Computed values

Formula, Symmetry, Method, Result
GdBiO4, P21/c, r²SCAN, "rms displacement at 298 K (O, a) 0.091 Å; rms displacement at 298 K (O, b) 0.086 Å; rms displacement at 298 K (O, c) 0.086 Å"
BaF₁₁LiZr₂, I4/m, r²SCAN, "rms displacement at 298 K (F, c) 0.107 Å; rms displacement at 298 K (F, perpendicular to c) 0.110 Å"
LaAs2P, Pm, r²SCAN, "rms displacement at 298 K (La, a) 0.075 Å; rms displacement at 298 K (La, b) 0.075 Å; rms displacement at 298 K (La, c) 0.084 Å; rms displacement at 298 K (As, a) 0.101 Å; rms displacement at 298 K (As, b) 0.098 Å; rms displacement at 298 K (As, c) 0.090 Å"
Rb2Pt(CN)4, Imma, r²SCAN, "rms displacement at 298 K (C, a) 0.193 Å; rms displacement at 298 K (C, b) 0.151 Å; rms displacement at 298 K (C, c) 0.158 Å; rms displacement at 298 K (N, a) 0.225 Å; rms displacement at 298 K (N, b) 0.184 Å; rms displacement at 298 K (N, c) 0.194 Å"
F₆MgMnV, P4₂nm, r²SCAN+U, "rms displacement at 298 K (Mg, c) 0.077 Å; rms displacement at 298 K (Mg, perpendicular to c) 0.087 Å; rms displacement at 298 K (Mn, c) 0.079 Å; rms displacement at 298 K (Mn, perpendicular to c) 0.091 Å; rms displacement at 298 K (V, c) 0.073 Å; rms displacement at 298 K (V, perpendicular to c) 0.079 Å"
CoO₆TeY, P-31c, r²SCAN+U, "rms displacement at 298 K (Y, c) 0.059 Å; rms displacement at 298 K (Y, perpendicular to c) 0.070 Å; rms displacement at 298 K (Co, c) 0.061 Å; rms displacement at 298 K (Co, perpendicular to c) 0.051 Å; rms displacement at 298 K (Te, c) 0.059 Å; rms displacement at 298 K (Te, perpendicular to c) 0.050 Å"
Mg2CrN3, Cmc21, r²SCAN, "rms displacement at 298 K (Mg, a) 0.073 Å; rms displacement at 298 K (Mg, b) 0.074 Å; rms displacement at 298 K (Mg, c) 0.096 Å; rms displacement at 298 K (Cr, a) 0.056 Å; rms displacement at 298 K (Cr, b) 0.057 Å; rms displacement at 298 K (Cr, c) 0.063 Å"
AlB₃Ba₃O₉, R-3, r²SCAN, "rms displacement at 298 K (Ba, c) 0.082 Å; rms displacement at 298 K (Ba, perpendicular to c) 0.080 Å; rms displacement at 298 K (Al, c) 0.064 Å; rms displacement at 298 K (Al, perpendicular to c) 0.071 Å; rms displacement at 298 K (B, c) 0.071 Å; rms displacement at 298 K (B, perpendicular to c) 0.076 Å"
bowieite (Rh₂S₃), -, r²SCAN, "rms displacement at 298 K (Rh, a) 0.057 Å; rms displacement at 298 K (Rh, b) 0.055 Å; rms displacement at 298 K (Rh, c) 0.057 Å; rms displacement at 298 K (S, a) 0.063 Å; rms displacement at 298 K (S, b) 0.061 Å; rms displacement at 298 K (S, c) 0.063 Å"
AlCa₂O₅V, Cm, r²SCAN+U, "rms displacement at 298 K (V, a) 0.055 Å; rms displacement at 298 K (V, b) 0.068 Å; rms displacement at 298 K (V, c) 0.056 Å; rms displacement at 298 K (O, a) 0.085 Å; rms displacement at 298 K (O, b) 0.082 Å; rms displacement at 298 K (O, c) 0.092 Å"
AuGa, Pnma, r²SCAN, "rms displacement at 298 K (Au, a) 0.110 Å; rms displacement at 298 K (Au, b) 0.111 Å; rms displacement at 298 K (Au, c) 0.095 Å; rms displacement at 298 K (Ga, a) 0.106 Å; rms displacement at 298 K (Ga, b) 0.109 Å; rms displacement at 298 K (Ga, c) 0.103 Å"
AsCaO₆Sb, P-31c, r²SCAN, "rms displacement at 298 K (O, c) 0.083 Å; rms displacement at 298 K (O, perpendicular to c) 0.076 Å"
TaO(PO4), P4/n, r²SCAN, "rms displacement at 298 K (Ta, c) 0.051 Å; rms displacement at 298 K (Ta, perpendicular to c) 0.055 Å; rms displacement at 298 K (P, c) 0.067 Å; rms displacement at 298 K (P, perpendicular to c) 0.058 Å; rms displacement at 298 K (O, c) 0.085 Å; rms displacement at 298 K (O, perpendicular to c) 0.092 Å"
Cr₂O₅P, C2/c, r²SCAN+U, "rms displacement at 298 K (O, a) 0.075 Å; rms displacement at 298 K (O, b) 0.085 Å; rms displacement at 298 K (O, c) 0.094 Å"
Br₃K₂Rb, P-3m1, r²SCAN+rVV10, "rms displacement at 298 K (Rb, c) 0.167 Å; rms displacement at 298 K (Rb, perpendicular to c) 0.169 Å; rms displacement at 298 K (K, c) 0.168 Å; rms displacement at 298 K (K, perpendicular to c) 0.167 Å; rms displacement at 298 K (Br, c) 0.167 Å; rms displacement at 298 K (Br, perpendicular to c) 0.168 Å"
AlGaMgSe₂Te₂, P1, r²SCAN+rVV10, "rms displacement at 298 K (Se, a) 0.113 Å; rms displacement at 298 K (Se, b) 0.116 Å; rms displacement at 298 K (Se, c) 0.109 Å"
O₇TaY₃, P-1, r²SCAN, "rms displacement at 298 K (O, a) 0.077 Å; rms displacement at 298 K (O, b) 0.090 Å; rms displacement at 298 K (O, c) 0.087 Å"
Br₄GaLi, P2₁/c, r²SCAN+rVV10, "rms displacement at 298 K (Li, a) 0.195 Å; rms displacement at 298 K (Li, b) 0.228 Å; rms displacement at 298 K (Li, c) 0.209 Å; rms displacement at 298 K (Ga, a) 0.133 Å; rms displacement at 298 K (Ga, b) 0.158 Å; rms displacement at 298 K (Ga, c) 0.142 Å"
Ag₂F₈InNi, P2/m, r²SCAN+U, "rms displacement at 298 K (Ag, a) 0.131 Å; rms displacement at 298 K (Ag, b) 0.113 Å; rms displacement at 298 K (Ag, c) 0.124 Å; rms displacement at 298 K (Ni, a) 0.118 Å; rms displacement at 298 K (Ni, b) 0.090 Å; rms displacement at 298 K (Ni, c) 0.114 Å"
B₄O₇Zn, Cmcm, r²SCAN, "rms displacement at 298 K (O, a) 0.060 Å; rms displacement at 298 K (O, b) 0.059 Å; rms displacement at 298 K (O, c) 0.058 Å"
CoO₆TiY₂, P2₁/c, r²SCAN+U, "rms displacement at 298 K (Ti, a) 0.063 Å; rms displacement at 298 K (Ti, b) 0.064 Å; rms displacement at 298 K (Ti, c) 0.063 Å; rms displacement at 298 K (O, a) 0.077 Å; rms displacement at 298 K (O, b) 0.074 Å; rms displacement at 298 K (O, c) 0.079 Å"
AgAuO₄Y₂, P-6m2, r²SCAN, "rms displacement at 298 K (O, c) 0.086 Å; rms displacement at 298 K (O, perpendicular to c) 0.092 Å"
chalcopyrite AlCuS₂, -, r²SCAN, "rms displacement at 298 K (Cu, c) 0.120 Å; rms displacement at 298 K (Cu, perpendicular to c) 0.119 Å; rms displacement at 298 K (Al, c) 0.086 Å; rms displacement at 298 K (Al, perpendicular to c) 0.089 Å; rms displacement at 298 K (S, c) 0.088 Å; rms displacement at 298 K (S, perpendicular to c) 0.087 Å"
CrPSe4, C2/m, r²SCAN+rVV10, "rms displacement at 298 K (Se, a) 0.103 Å; rms displacement at 298 K (Se, b) 0.110 Å; rms displacement at 298 K (Se, c) 0.119 Å"